DFT results

## monoclinic Zn4Rh2Sr3 (#12)
r2SCAN results
Vzz at the Rh nucleus: 3.11 ×10²¹ V/m²
EFG asymmetry (Rh): 0.02